Task: estimate the r²SCAN+rVV10 result for alpha-CuInSe2.
Answer: ρ 5.77 g/cm^3, energy relative to the most stable decomposition products -32 meV atom⁻¹ and cohesive energy 3.58 eV per atom
As measured, it has a density of 5.77 g/cm³ (chalcopyrite) and a cohesive energy of 3.239 eV per atom (heat of atomization).

Q: What does r²SCAN+U give for KFe(SO4)2 in C2/m, #12?
A: The ρ is 2.88 g/cm^3.
In the lab, KFe(SO4)2 (C2/m) shows a density of 2.891 g/cm³ (yavapaiite, calculated from the cell, X-ray cell).

Task: estimate the DFT (r2SCAN) result for Gd3MgRu2 in P4/mmm, #123.
Answer: ρ 8.38 g/cm^3, energy relative to the most stable decomposition products 6 meV atom⁻¹, cohesive energy 4.63 eV per atom and DOS at E_F 0.53 per eV per atom

Q: What does r²SCAN+rVV10 give for BaSrAl8Te14 in Pm, #6?
A: The ρ is 4.58 g/cm^3, the energy relative to the most stable decomposition products is 45 meV atom⁻¹ and the cohesive energy is 3.66 eV per atom.

Task: estimate the DFT (r2SCAN) result for TiFeCo2Al2 in P-3m1, #164.
Answer: ρ 6.50 g/cm^3, energy relative to the most stable decomposition products 34 meV atom⁻¹ and cohesive energy 4.79 eV per atom

Task: estimate the DFT (r2SCAN) result for CaAcV2O6 in Pmc21, #26.
Answer: ρ 6.60 g/cm^3, energy relative to the most stable decomposition products 7 meV atom⁻¹, cohesive energy 6.35 eV per atom and DOS at E_F 0.18 per eV per atom

Q: What does r²SCAN+U give for Cs2KMnO4 in Cmc21, #36?
A: The ρ is 3.91 g/cm^3 and the energy relative to the most stable decomposition products is 40 meV atom⁻¹.

Task: estimate the DFT (r2SCAN) result for RbKNa4As2 in R-3m, #166.
Answer: ρ 2.99 g/cm^3, energy relative to the most stable decomposition products 32 meV atom⁻¹ and cohesive energy 1.94 eV per atom